With DFT-r2SCAN, we obtain for the YBiV2O8(1 0 0) surface (#119) (t_film = 7.2 Å) an electron affinity of 4.05 eV. With DFT-PBEsol, we obtain for the CaZn2GaAl(1 0 0) surface (#119) (t_film = 6.1 Å) a calculated band gap Eg of 0.00 eV.